We ran harmonic transition-state theory on RPBE//rev-vdW-DF2 on the reaction MoCp(CO)2(NO)* → Mo(cyclo[CCHCHCHCH])(CO)2(NO)* + H* on Mo(321) precovered with 10.8 H per nm² (supercell area of 1.67 nm²) (remark: may be too fast, as any rise to the separated fragments isn't counted) and found that its log10 of the reactive uptake coefficient at 300 °C, excluding site blocking by the layer is -10.5.
We ran harmonic transition-state theory on rev-vdW-DF2 on the reaction Ir(EtCp)(chd)* → Ir(chd)* + (EtCp)* on Ir(111) precovered with 5.6 CO per nm² (1.61 nm² cell, chd: 1,3-cyclohexadiene) (remark: this method missed its lab check on clean surfaces' barriers; any barrier to entering the layer is left out; DFT didn't follow the whole path; the saddle is mainly another motion than the bond's breaking; may be too fast, as any rise to the separated fragments isn't counted) and found that its log10 of the reactive uptake coefficient at 300 °C, excluding site blocking by the layer is -1.4.
When the surface reaction SiH3CH3* → SiH2CH3* + H* on the silicon-terminated (111) face of C54-phase TiSi2 at an initial CH3 coverage of 10.3 per nm² (supercell area of 1.36 nm²) is calculated with harmonic transition-state theory on optB88-vdW//rev-vdW-DF2 (remark: the same calculation in rev-vdW-DF2 missed its lab check on clean surfaces' barriers; the layer has a lower arrangement that the search missed; the barrier may be too high, as the path starts above the reactants' lowest state; the surface itself rearranges; counts from the reactant's rearranged layer; may include a further rebuilding of the surface), the log10 of the reactive uptake coefficient at 300 °C, excluding site blocking by the layer is -22.6.
We ran harmonic transition-state theory on r²SCAN+rVV10//rev-vdW-DF2 on the reaction Rh(acac)(cod)* → Rh(CH3C(O)CHC(CH2)O)(cod)* + H* on Rh(111) precovered with 23.5 B per nm² (1.57 nm² cell, acac: acetylacetonate, cod: 1,5-cyclooctadiene) (remark: the same calculation in rev-vdW-DF2 missed its lab check on clean surfaces' barriers; the layer has a lower arrangement that the search missed; the surface itself rearranges; the search may have missed a lower arrangement of the layer; the slab's lower magnetic state isn't used; may be too fast, as any rise to the separated fragments isn't counted) and found that its log10 of the reactive uptake coefficient per gas-surface collision at T = 300 °C is 0.0.
When the dissociation step *Ru(PF3)5 → *Ru(PF3)4 + *PF3 on I/Ru(0001) with 2.5 I atoms per nm² already on the surface (supercell area of 1.59 nm²) is calculated with harmonic transition-state theory on r²SCAN+rVV10//rev-vdW-DF2 (remark: the same calculation in rev-vdW-DF2 missed its lab check on clean surfaces' barriers; the layer has a lower arrangement that the search missed; the search may have missed a lower arrangement of the layer; the saddle is mainly another motion than the bond's breaking; further bonds break past the saddle), the log10 of the reactive uptake coefficient at 300 °C, excluding site blocking by the layer is -1.1.
We ran harmonic transition-state theory on r²SCAN+rVV10//rev-vdW-DF2 on the decomposition of MoF5* to MoF4* + F* over silicon-terminated Mo3Si(110) with preadsorbed molybdenum (17.7 atoms/nm²) (supercell area of 1.35 nm²) (remark: the same calculation in rev-vdW-DF2 missed its lab check on clean surfaces' barriers; may be too fast, as any rise to the separated fragments isn't counted; further bonds break past the saddle) and found that its log10 of the reactive uptake coefficient per gas-surface collision at T = 300 °C is 0.0.
When cleavage of SiH2I2* into SiH2I* and I* on CsCl-structured RuSi(110) with Ru/Si termination and 12.3 preadsorbed O per nm² (supercell area of 0.97 nm²) is calculated with harmonic transition-state theory on r²SCAN+rVV10//rev-vdW-DF2 (remark: the same calculation in rev-vdW-DF2 missed its lab check on clean surfaces' barriers; the layer has a lower arrangement that the search missed; the surface itself rearranges; counts from the reactant's rearranged layer; the search may have missed a lower arrangement of the layer; may include a further rebuilding of the surface), the log10 of the reactive uptake coefficient at 300 °C, excluding site blocking by the layer is -11.0.
When the reaction SiH3CH3* → SiH2CH3* + H* on Si-terminated IrSi(011) (axes b < a < c) precovered with 4.4 PF3 per nm² (supercell area of 1.57 nm²) is calculated with harmonic transition-state theory on rev-vdW-DF2 (remark: this method missed its lab check on clean surfaces' barriers; any barrier to entering the layer is left out), the log10 of the reactive uptake coefficient at 300 °C, excluding site blocking by the layer is -3.8.